DFT results

With transition-state theory on rev-vdW-DF2//r2SCAN+rVV10, we obtain for the ligand transfer F* + Zn(CH3)2 → CH3* + ZnF(CH3), which hands CH3 to a top Si atom (originally bonded to 3 O and 1 F) on amorphous SiO2 with 4.1 F per nm² (1.45 nm² cell) (remark: r2SCAN+rVV10 missed its lab check on barriers; one patch of a glass that a learned potential made; the surface is metastable, as it has a lower form) a log10 of the rate in s⁻¹ at which a free site reacts over the barrier with the gas at 1 Torr, 150 °C of -14.2, a log10 of the rate in s⁻¹ at which a free site reacts over the barrier with the gas at 1 Torr, 250 °C of -11.2, a log10 of the rate in s⁻¹ at which a free site reacts over the barrier with the gas at 1 Torr, 350 °C of -9.2, a log10 k (k in s⁻¹) at 150 °C, starting from the adsorbed state of -6.5, a log10 k (k in s⁻¹) at 250 °C, starting from the adsorbed state of -3.0 and a log10 k (k in s⁻¹) at 350 °C, starting from the adsorbed state of -0.7. Calculations on the reaction Ge-H* + TiCl4 → Ge-TiCl3* + HCl (ligand exchange on a hydrogen-ended surface) on Ge(111), with one H on each top Ge atom (1.25 nm² cell) with transition-state theory on HSE06-D3(BJ)//r2SCAN+rVV10 (remark: not checked against measurements) yield a decadic logarithm of the rate per available site in 1/s, from the gas phase over the barrier, at 1 Torr and 100 °C of -13.0, a decadic logarithm of the rate per available site in 1/s, from the gas phase over the barrier, at 1 Torr and 200 °C of -9.9, a decadic logarithm of the rate per available site in 1/s, from the gas phase over the barrier, at 1 Torr and 300 °C of -7.8, a decadic logarithm of the rate per available site in 1/s, from the gas phase over the barrier, at 1 Torr and 400 °C of -6.3, a log10 k (s⁻¹) for barrier crossing from the adsorbed state, 100 °C of -8.0 and a log10 k (s⁻¹) for barrier crossing from the adsorbed state, 200 °C of -3.6. Calculations on the reaction Si3H8(g) + H* → SiH3* + Si2H6(g) (exchange with a surface group; the molecule's Si atom gives one of its own H atoms to the leaving group, and takes the surface's) at a surface Si atom on H-covered Si(001)-2×1, strained by +1.5% in its plane (2.44 nm² cell) with transition-state theory on ωB97M-V//r2SCAN+rVV10 (remark: not checked against measurements) yield a decadic logarithm of the rate per available site in 1/s, from the gas phase over the barrier, at 1 Torr and 400 °C of -9.4, a decadic logarithm of the rate per available site in 1/s, from the gas phase over the barrier, at 1 Torr and 600 °C of -6.8, a decadic logarithm of the rate per available site in 1/s, from the gas phase over the barrier, at 1 Torr and 800 °C of -5.2, a decadic logarithm of the rate per available site in 1/s, from the gas phase over the barrier, at 1 Torr and 1000 °C of -4.0, a log10 k (s⁻¹) for barrier crossing from the adsorbed state, 400 °C of -1.9 and a log10 k (s⁻¹) for barrier crossing from the adsorbed state, 600 °C of 1.6.